Computed values

At the r2SCAN ΔSCF level, the metal atom (of those within 4 Å) whose 1s level changes most at an O vacancy (charge +2) in melt-quenched amorphous InGaZnO4 (quench rate 3 K/ps) (remark: not checked against measurements; a learned potential made the glass; without the cell's charged background, about 0.2 eV higher per unit of positive charge; some sites aren't minima in HSE06; some sites include a lasting rearrangement of the glass) shows an average Ga 2p binding energy shift for 6 sites occupied by Ga, with respect to the Ga average in the defect-free film of 0.40 eV, a Ga 2p BE shift vs. the defect-free film's Ga mean (lowest of 6 Ga sites) of -0.45 eV and a XPS binding-energy shift of Ga 2p from the gallium average in the defect-free film (highest value among 6 sites where the probed atom is Ga) of 0.94 eV.